Simulation summary

r²SCAN molecular dynamics predicts that one impact of a neutral 25 eV Xe atom on clean Si(100)-p(2×2) (buckled dimers) + 10.2 Cl/nm² (θ = 0°, impact point 0.1 Å from the uppermost Si atom, impact parameter 1.85 Å to an Cl at +1.0 Å and 0.10 Å to an Si at 0 Å relative to the top, T$_{s}$ = 0 K) (remark: one trajectory, not a mean) has a greatest depth of the Xe (below the host's highest atom, negative above it) of -0.62 Å, a closest approach of the projectile to any Cl atom of 2.48 Å, a closest approach of the projectile to any Si atom of 2.02 Å, a greatest recoil energy of any of the slab's Si atoms of 2.83 eV and a greatest recoil energy of any of the slab's Cl atoms of 3.46 eV.